First-principles data

Compound; System; Method; Shortest O-Si distance [Å]; Bader charge of the O solute [e]; Expansion normal to the boundary, relative to the clean one [Å]
interstitial O at the (112)[1-10] symmetric tilt grain boundary in C11b MoSi2; with 2.44 solute atoms per square nanometre; r²SCAN; 1.67; -1.73; 0.17